{"formula": "gaseous TaCl4(OSiH3)", "case": "name: tetrachloro(siloxo)tantalum", "xc": "ωB97M-V//ωB97X-D3(BJ)", "Ta 5d component of the MO hosting the attached electron after geometry relaxation of the anion [%]": 68, "Cl 3p component of the MO hosting the attached electron after geometry relaxation of the anion [%]": 24, "excess-electron MO fraction outside the free atoms' occupied AO shells (optimized anion) [%]": 7, "excess-electron orbital RMS radius (optimised anion) [Å]": 1.7}
{"formula": "AlMe3 adsorbed on AlN(10-10), with one NH2 on each top Al and one H on each top N", "case": "molecularly adsorbed at 1.08 per nm²", "xc": "ωB97M-V//r²SCAN+rVV10", "remark": "not checked against measurements", "adsorption energy with respect to half a free trimethylaluminium dimer [eV]": -0.97}
{"formula": "adsorbate-free Cu(111) paired with beta-Si3N4(0001) having 6.0 OH and 6.0 NH per square nanometre", "case": "initial uptake of HfCl4 after the inhibitor pyridine (100 Pa; a full layer wherever it stays), precursor pressure at the surface 10 Pa", "xc": "transition-state theory on optB88-vdW//r²SCAN+rVV10 (no better than guessing on published processes)", "remark": "r2SCAN+rVV10 missed its lab check on sticking probabilities; first steps on ideal surfaces, not a film's selectivity; the limits are for a further step that takes 1 s or no time; the slab has a lower form; this approach missed its lab check on selectivity; uptake on Cu(111) is rough; uptake on hydroxylated Si3N4 may be too low", "lower bound of log10 of the Cu(111)-to-hydroxylated-Si3N4 uptake-rate ratio at 150 °C": -8.1, "lower bound of log10 of the Cu(111)-to-hydroxylated-Si3N4 uptake-rate ratio at 250 °C": -9.6, "lower bound of log10 of the Cu(111)-to-hydroxylated-Si3N4 uptake-rate ratio at 350 °C": -4.6, "upper limit of log10 of the uptake rate on Cu(111) over that on hydroxylated Si3N4 at 150 °C": 6.5, "upper limit of log10 of the uptake rate on Cu(111) over that on hydroxylated Si3N4 at 250 °C": 6.2, "upper limit of log10 of the uptake rate on Cu(111) over that on hydroxylated Si3N4 at 350 °C": 6.0}
{"formula": "bare Mo(110) surface", "case": "chlorotrimethylsilane adsorbed, lateral cell area: 1.12 nm²", "xc": "transition-state theory on r²SCAN+rVV10", "Arrhenius activation energy of molecular desorption at 250 °C [eV]": 0.70, "log10(A_des / s⁻¹) for molecular desorption at 250 °C": 15.8, "log10 of the molecular desorption rate constant in s⁻¹ at 150 °C": 7.3, "log10 of the molecular desorption rate constant in s⁻¹ at 250 °C": 9.0, "log10 of the molecular desorption rate constant in s⁻¹ at 350 °C": 10.1, "log10 of the molecular desorption rate constant in s⁻¹ at 450 °C": 10.8}
{"formula": "gas-phase dissociative electron attachment e⁻ + HfCl4(thf) → HfCl3(thf)⁻ + Cl", "case": "thf: tetrahydrofuran", "xc": "ωB97M-V//ωB97X-D3(BJ)", "remark": "not checked against measurements", "thermodynamic threshold (T = 0 K) [eV]": 4.45}
{"formula": "wurtzite CoO(0001) with 5.7 bridging OH per nm² (a model of cobalt's native oxide)", "case": "reaction Ru(EtCp)2 → C14H17Ru* + H* (by C-H scission, and then H2O leaves to the gas; Ru(EtCp)2 = bis(ethylcyclopentadienyl)ruthenium) at a full inhibitor layer of acetylacetone (enol) (bound by Hacac + OH* → C5H7O2* + H2O; 2.8 per nm²), 1.40 nm² cell", "xc": "HSE06-D3(BJ)//r²SCAN+rVV10", "remark": "not checked against measurements; other bonds change too", "energy of the adsorbed products relative to the separated reactants [eV]": 1.64, "reaction energy from the separated reactants to the separated products [eV]": 2.49}
{"formula": "4H-silicon carbide", "sg": "P6_3mc, hexagonal", "case": "lead at the silicon position, 4H phase, 1×10^20 cm^-3 neutral defects on hexagonal Si sites, average over crystal directions", "xc": "PBEsol (partly with r²SCAN force constants) + T-matrix and Boltzmann transport", "remark": "the same calculation in r2SCAN missed its lab check; from a small supercell, whose images affect the defect strongly", "LTC at 300 K with a 20 nm boundary MFP [W/m·K]": 25.6, "LTC at 300 K with a 100 nm boundary MFP [W/m·K]": 55.1, "LTC at 300 K with a 1000 nm boundary MFP [W/m·K]": 84.1}
{"formula": "amorphous In-Ga-Zn oxide (In:Ga:Zn = 1:3:2)", "case": "Ga atom (neighbours O at 1.80, 1.81, 1.89 and 1.89 Å; nearest metal Ga at 3.09 Å; 2.49 Å from the defect) at interstitial H (charge 0; as H on metal; nearest metals Zn at 1.9 Å, Zn at 2.5 Å, Ga at 2.5 Å, Zn at 2.7 Å and Ga at 3.0 Å)", "xc": "r2SCAN", "remark": "a learned potential made the glass; the structure isn't a minimum in HSE06; this method's Ga and In couplings were 30 to 70% too small in two measured radicals; the isotropic part lacks core polarization; this form is never the stable one in HSE06", "⁶⁹Ga Fermi-contact hyperfine constant [MHz]": -46.0, "principal value of A(⁶⁹Ga) with the smallest magnitude [MHz]": -45.0, "intermediate-magnitude principal value of the ⁶⁹Ga hyperfine tensor [MHz]": -45.9, "principal ⁶⁹Ga hyperfine coupling constant of largest magnitude [MHz]": -47.3}
{"formula": "H2O adsorbed on a free monolayer of h-BN", "case": "coverage 0.74 per nm², intact", "xc": "CCSD(T)-corrected RPA+rSE//r²SCAN+rVV10", "remark": "not checked against measurements", "adsorption energy, defined as E(adsorbate/surface) − E(surface) − E(free adsorbate) [eV]": -0.11}
{"formula": "Si substituting for Cu at the coincidence interface of Al-terminated θ-CuAl2(001) with two sheets of graphene", "case": "one solute atom per 1.08 nm², matched at 3:20 surface cells, rotated by 15°, graphene strained by 3.5% and -0.4%", "xc": "r²SCAN+rVV10", "remark": "not checked against measurements; an idealized interface, with no sites tried inside the graphene", "E_seg at the most stable segregation site, relative to a substitutional site in bulk CuAl2 (negative if bound) [eV]": -0.05}
{"formula": "β-Si3N4(0001) slab terminated by 6.0 NH2 and 6.0 NH per square nanometer of surface", "case": "surface N atom (bonded to 2 H and Si, and to Al of the adsorbate; donating an H bond to N; level with the adsorbate-free surface's top heavy atom) beside intact adsorbed AlMe3, areal coverage of 0.67 per square nanometer", "xc": "HSE06 ΔSCF on r²SCAN+rVV10 geometries", "remark": "its lab check passed, but had no case like this", "N 1s XPS peak position on a binding-energy scale zeroed at the adsorbate-free surface's vacuum level and calibrated with one measured line [eV]": 402.73, "N 1s core-level shift with respect to the substrate line [eV]": 2.29}
{"formula": "the gas-phase dissociative electron attachment e⁻ + Ti(vinyl)(OMe)3 → Ti(OMe)3 + C2H3⁻", "xc": "ωB97M-V//ωB97X-D3(BJ)", "remark": "not checked against measurements", "thermodynamic threshold (T = 0 K) [eV]": 1.96}
{"formula": "gas-phase dissociative ionization e⁻ + W(vinyl)Cl5 → WCl5 + C2H3⁺ + 2 e⁻", "xc": "PBE0-D3(BJ)//ωB97X-D3(BJ)", "remark": "not checked against measurements", "thermodynamic threshold (T = 0 K) [eV]": 10.11}
{"formula": "splitting of the germanium model compound GeH(GeH3)F-GeH3 at the Ge-Ge bond by the OH⁻ anion in water", "case": "associative pathway, 3 additional explicit waters, etchant concentration 1 mol/L", "xc": "LC-ωPBE-D3(BJ)/SMD//B3LYP-D4", "remark": "this method missed its lab check", "Gibbs energy change ΔG for forming the prereaction complex from the separated reactants at 25 °C [kJ/mol]": 25.5, "relative free energy ΔG of the adduct IM1 at 25 °C (separated reactants taken as zero) [kJ/mol]": 0.8, "Gibbs free energy of the second intermediate (bond cleaved, new group on the central atom) relative to the separated reactants at 25 °C [kJ/mol]": 75.2, "Gibbs free energy of TS3 (H transfer) relative to the separated reactants at 25 °C [kJ/mol]": 92.3, "Gibbs free energy of the product complex relative to the separated reactants at 25 °C [kJ/mol]": -6.4}
{"formula": "amorphous InGaZnO4 (cooled at 270 K/ps)", "case": "In atom (neighbours O at 2.06, 2.15, 2.19, 2.20, 2.21 and 2.37 Å; nearest metal Ga at 3.09 Å; 3.48 Å from the defect) at interstitial H (charge 0; as H on metal; nearest metals Zn at 1.7 Å, Ga at 2.4 Å, Zn at 2.5 Å, Ga at 2.8 Å and In at 3.0 Å)", "xc": "HSE06 on r²SCAN geometries", "remark": "a learned potential made the glass; the structure isn't a minimum in HSE06; this form is never the stable one in HSE06", "integrated s spin density within the atom's PAW sphere [electrons]": -0.001, "n_p↑ − n_p↓ within the atomic PAW sphere [electrons]": -0.001, "d contribution to the atomic spin moment inside the PAW sphere [electrons]": 0.001}
{"formula": "a shorted capacitor of tetragonal (P4mm) BaTiO3 (001) between Ru-ended RuAl(001) electrodes", "case": "16 cation planes thick, ending in TiO2 below and BaO above, CsCl-type RuAl strained to fit the film, abrupt single-domain model, polarized toward the top interface, planes counted from the interface that the polarization points away from", "xc": "r²SCAN+rVV10", "remark": "not checked against measurements; the electrode is strained by up to 5.9%", "layer-resolved out-of-plane cation–anion polar shift (cation layer 13) [Å]": 0.09, "layer-resolved out-of-plane cation–anion polar shift (cation layer 14) [Å]": 0.06, "layer-resolved out-of-plane cation–anion polar shift (cation layer 15) [Å]": 0.10, "layer-resolved out-of-plane cation–anion polar shift (cation layer 16) [Å]": -0.06}
{"formula": "ferroelectric orthorhombic (Pca2_1) HfO2 with 3.12% uncompensated oxygen vacancies (per O site)", "case": "epitaxially matched to polar-phase (001) at 0% in-plane biaxial strain, oriented to minimize its own energy, Hf32O62 cell", "xc": "HSE06 on r²SCAN+rVV10 geometries", "remark": "not checked against measurements", "calculated electronic band gap (counting any defect levels) [eV]": 2.17}
{"formula": "CaI + I channel of gas-phase CaI2 dissociation", "xc": "PBE0-D3(BJ)//ωB97X-D3(BJ)", "remark": "not checked against measurements", "BDE at 0 K [eV]": 3.63}
{"formula": "methylated amorphous SiO2 with 2.8 Si-CH3/nm² and 1.4 OH/nm² (model of SiOCH)", "case": "reaction O-H* + MoO2Cl2 → O-MoO2Cl* + HCl at a full inhibitor layer of bis(dimethylamino)dimethylsilane (bound by SiMe2(NMe2)2 + H* → SiC4H12N* + C2H7N; 0.7 per nm²), 1.45 nm² supercell, gas pressure 10 Pa", "xc": "transition-state theory on HSE06-D3(BJ)//r²SCAN+rVV10", "remark": "not checked against measurements; one patch of a glass that a learned potential made; the slab may have a lower form; with estimated vibrations", "log10(r_net / s⁻¹) per site at 250 °C, competing reactions neglected": -4.7, "log10(r_net / s⁻¹) per site at 400 °C, competing reactions neglected": -3.7, "log10(r_net / s⁻¹) per site at 550 °C, competing reactions neglected": -3.0}
{"formula": "gas-phase dissociative electron attachment e⁻ + S(OMe)2 → S(OMe)⁻ + OCH3", "xc": "PBE0-D3(BJ)//ωB97X-D3(BJ)", "remark": "not checked against measurements", "thermodynamic threshold (T = 0 K) [eV]": 1.00}
{"formula": "bare Mo(110) versus amorphous SiO2 with 4.1 OH per nm²", "case": "initial uptake of diethylzinc after the inhibitor (dimethylamino)trimethylsilane (100 Pa; a layer with a one-molecule gap in each cell wherever it stays), precursor at 10 Pa", "xc": "transition-state theory on rev-vdW-DF2//r²SCAN+rVV10 (no better than guessing on published processes)", "remark": "this method missed its lab check on sticking probabilities; first steps on ideal surfaces, not a film's selectivity; one patch of a glass that a learned potential made; the slab has a lower form; this approach missed its lab check on selectivity; uptake on Mo(110) may be too high; uptake on SiO2 may be too high", "log10 of the Mo(110)/SiO2 uptake rate ratio at 150 °C": 8.8, "log10 of the Mo(110)/SiO2 uptake rate ratio at 250 °C": 8.0}
{"formula": "the reaction SiH4* → SiH3* + H* on Si-terminated TaSi2(10-12)", "xc": "optB88-vdW//rev-vdW-DF2", "remark": "the same calculation in rev-vdW-DF2 missed its lab check", "activation barrier relative to the adsorbed reactant [eV]": 0.07, "transition-state energy referenced to the vapor-phase reactant [eV]": -0.58}
{"formula": "Mo3Al", "sg": "Pm-3n", "case": "randomly placed interstitial O atoms, 6.2 per 100 lattice sites", "xc": "LDA on PBEsol geometries", "Fermi-level DOS per atom [states/(eV atom)]": 0.50}
{"formula": "orthorhombic disilicon dinitride oxide", "sg": "Cmc2_1, orthorhombic", "case": "oxygen-fluorine pair (O_N–F_O), in the q = 0 charge state", "xc": "r2SCAN", "remark": "such values missed their lab check; the frozen core may make Si's shifts 10 to 20% too large", "Si 2p XPS binding energy shift from the pristine host (initial-state approximation, one atom 0.6 Å away from the defect center) [eV]": 0.25, "Si 2p XPS binding energy shift from the pristine host (initial-state approximation, one atom 2.2 Å away from the defect center) [eV]": -0.01, "Si 2p XPS binding energy shift from the pristine host (initial-state approximation, one atom 3.1 Å away from the defect center) [eV]": 0.29, "Si 2p XPS binding energy shift from the pristine host (initial-state approximation, one atom 3.7 Å away from the defect center) [eV]": 0.31}